Calculated properties

We ran DFT (PBEsol) on TiAu₂ (I4/mmm) (+1.5% (110) biaxial strain) and found that its average DOS within approximately ±0.2 eV of the Fermi level is 0.620 states/eV per atom, its avg. Fermi velocity vF is 2.186 10⁵ m/s, its DOS spin polarization near EF is 35.47 %, its maximum site-projected spin moment is 0.237 μ_B and its average in-plane stress (tensile positive) is 5.157 GPa.
When PbZnSbF (P4/nmm) is calculated with DFT (r2SCAN), the average DOS within approximately ±0.2 eV of the Fermi level is 0.130 states/eV per atom.
When HfTi₃CrC₅ (R3m) (-2.25% (0001) biaxial strain) is calculated with DFT (r2SCAN), the average DOS within approximately ±0.2 eV of the Fermi level is 0.259 states/eV per atom, the E_strain is 18.94 meV atom⁻¹ and the average in-plane stress (tensile positive) is -13.42 GPa.
When Hf₂Te (Cmcm) is calculated with DFT (PBEsol), the average DOS within approximately ±0.2 eV of the Fermi level is 0.636 states/eV per atom.
When Ag2Cu7 (P-31m) (on the lattice of Ni2Cu7) is calculated with r2SCAN+rVV10, the average DOS within approximately ±0.2 eV of the Fermi level is 0.244 states/eV per atom.
When Si₄GeSn₃ (P3m1) (-0.8% (0001) biaxial strain) is calculated with DFT (PBEsol), the average DOS within approximately ±0.2 eV of the Fermi level is 0.033 states/eV per atom, the E_strain is 1.636 meV atom⁻¹ and the average in-plane stress (tensile positive) is -1.231 GPa.
We ran DFT (PBEsol) on Ca₂SnN₂ (C2/m) (with the lattice vectors of Ca₂FeN₂) (remark: doubtful: the average over energy may be far from the value at the Fermi level itself, and can even change the other way) and found that its average DOS within approximately ±0.2 eV of the Fermi level is 0.136 states/eV per atom.
We ran LAK on NbRu₅Al₄ (P4/mmm) and found that its average DOS within approximately ±0.2 eV of the Fermi level is 0.556 states/eV per atom.